NpBaK<sub>2</sub>O<sub>5</sub> (No. 71)
functional: r²SCAN
remark: has imaginary modes
wavenumber of the most imaginary phonon mode: -113 cm^-1
phonon cutoff frequency: 773 cm^-1
frequency of the highest longitudinal optical (LO) mode at the Γ point: 685 cm^-1

SnZrS<sub>3</sub> (No. 62), electron transport
functional: r2SCAN+SOC
remark: The undoped crystal's own electrons and holes change the coefficient by 10 μV/K or more up to 10¹⁸ per cm³ at 900 K, and the second set's often at heavier doping and lower temperature too. Those values hang on the gap, and on giving electrons and holes the same relaxation time. r2SCAN usually makes a gap too narrow. HSE06 gives these bands a gap of 1.52 eV
thermopower at 600 K for a doping level of 1e+18 cm⁻³: -664 μV K⁻¹
thermopower at 600 K for a doping level of 1e+19 cm⁻³: -466 μV K⁻¹
thermopower at 600 K for a doping level of 1e+20 cm⁻³: -268 μV K⁻¹
thermopower at 600 K for a doping level of 1e+21 cm⁻³: -87 μV K⁻¹

Pd<sub>2</sub>As (No. 36), electron transport
functional: HSE06+SOC
thermopower at 600 K for a doping level of 1e+18 cm⁻³: -4 μV K⁻¹
thermopower at 600 K for a doping level of 1e+19 cm⁻³: -4 μV K⁻¹
thermopower at 600 K for a doping level of 1e+20 cm⁻³: -4 μV K⁻¹
thermopower at 600 K for a doping level of 1e+21 cm⁻³: -3 μV K⁻¹

Ga<sub>2</sub>Te<sub>3</sub> (No. 44)
functional: r2SCAN+SOC
remark: The undoped crystal's own electrons and holes change the coefficient by 10 μV/K or more up to 10¹⁸ per cm³ at 600 K and up to 10¹⁹ at 900 K, and the second set's often at heavier doping and lower temperature too. Those values, of which some even have their sign reversed, hang on the gap, and on giving electrons and holes the same relaxation time. r2SCAN usually makes a gap too narrow. HSE06 gives these bands a gap of 0.92 eV
undoped a-axis Seebeck coefficient at 300 K: -16 μV K⁻¹
undoped a-axis Seebeck coefficient at 600 K: -12 μV K⁻¹
undoped a-axis Seebeck coefficient at 900 K: -6 μV K⁻¹
undoped thermopower at 300 K with ∇T along b: -980 μV K⁻¹
undoped thermopower at 600 K with ∇T along b: -632 μV K⁻¹
undoped thermopower at 900 K with ∇T along b: -517 μV K⁻¹

Ce<sub>3</sub>NaGeS<sub>7</sub> (No. 173), temperature: 600 K
functional: r²SCAN
wavenumber below which modes carry 50% of the heat in a polycrystal with 100 nm grains: 43 cm^-1
wavenumber below which modes carry 90% of the heat in a polycrystal with 100 nm grains: 112 cm^-1

AlCd<sub>2</sub>AgS<sub>4</sub> (No. 121)
functional: r²SCAN
direction-averaged coefficient of linear thermal expansion (CLTE) at 300 K: 5.3 ppm/K
mean coefficient of linear thermal expansion from 300 to 1000 K: 6.1 ppm/K
fully quasi-harmonic thermal expansion coefficient at 300 K: 5.5 ppm/K
Grüneisen parameter γ at 300 K: 0.63
isochoric temperature derivative of pressure at 300 K: 1.0 MPa/K
relative volume increase due to zero-point motion: 0.47 % of volume

VAs<sub>2</sub> (No. 12)
functional: r2SCAN+SOC
remark: The undoped crystal's own electrons and holes change the coefficient by 10 μV/K or more up to 10²¹ per cm³ at 300 K, up to 10²¹ at 600 K and up to 10²¹ at 900 K, and the second set's often at heavier doping and lower temperature too. Those values, of which some even have their sign reversed, hang on the overlap, and on giving electrons and holes the same relaxation time. r2SCAN can close a real gap. HSE06 gives these bands no gap
Seebeck coefficient α at 300 K without doping: -22 μV K⁻¹
Seebeck coefficient α at 600 K without doping: -27 μV K⁻¹
Seebeck coefficient α at 900 K without doping: -15 μV K⁻¹

ordered CdTe<sub>0.5</sub>Se<sub>0.5</sub> (No. 160), electron transport
functional: r2SCAN+SOC
remark: The undoped crystal's own electrons and holes change the coefficient by 10 μV/K or more up to 10¹⁸ per cm³ at 900 K, and the second set's often at heavier doping and lower temperature too. Those values hang on the gap, and on giving electrons and holes the same relaxation time. r2SCAN usually makes a gap too narrow. HSE06 gives these bands a gap of 0.77 eV
thermopower at 300 K for a doping level of 1e+18 cm⁻³: -194 μV K⁻¹
thermopower at 300 K for a doping level of 1e+19 cm⁻³: -66 μV K⁻¹

Be<sub>2</sub>Er<sub>2</sub>GeO<sub>7</sub> (No. 113), temperature: 600 K
functional: r²SCAN
median phonon MFP for thermal transport: 28 nm
median phonon group velocity (heat-carrying modes): 3.3 km s⁻¹
thermal-conductivity-weighted median phonon lifetime: 6.9 ps

Sn2CdBeP4 (No. 82), free carriers (electrons)
functional: r2SCAN+SOC
thermopower at 900 K for a doping level of 1e+18 cm⁻³: -604 μV K⁻¹
thermopower at 900 K for a doping level of 1e+19 cm⁻³: -413 μV K⁻¹
thermopower at 900 K for a doping level of 1e+20 cm⁻³: -236 μV K⁻¹
thermopower at 900 K for a doping level of 1e+21 cm⁻³: -132 μV K⁻¹

Rh2S3 (Pbcn)
functional: r²SCAN
one-dimensional rms displacement of Rh atoms at 0 K: 0.031 Å
one-dimensional rms displacement of S atoms at 0 K: 0.042 Å

PbLi<sub>3</sub>KO<sub>4</sub> (No. 2), electron transport
functional: HSE06+SOC
thermopower at 600 K for a doping level of 1e+18 cm⁻³: -502 μV K⁻¹
thermopower at 600 K for a doping level of 1e+19 cm⁻³: -306 μV K⁻¹
thermopower at 600 K for a doping level of 1e+20 cm⁻³: -131 μV K⁻¹